formula & system & functional & remark & lower limit of log10 of the uptake rate on Mo(110) over that on hydroxylated Si3N4 (250 °C) & upper limit of log10 of the uptake rate on Mo(110) over that on hydroxylated Si3N4 (250 °C) \\
\hline
bare Mo(110) vs. β-Si$_{3}$N$_{4}$(0001) (6.0 nm⁻² OH, 6.0 nm⁻² NH) & initial uptake of MoCl5 after the inhibitor aniline (100 Pa; a layer with a one-molecule gap in each cell wherever it stays), P$_{prec}$ = 10 Pa & transition-state theory on optB88-vdW//r2SCAN+rVV10 (no better than guessing on published processes) & r2SCAN+rVV10 missed its lab check on sticking probabilities; first steps on ideal surfaces, not a film's selectivity; the limits are for a further step that takes 1 s or no time; the slab has a lower form; this approach missed its lab check on selectivity; uptake on Mo(110) may be too high; uptake on hydroxylated Si3N4 may be too high & 0.0 & 4.1 \\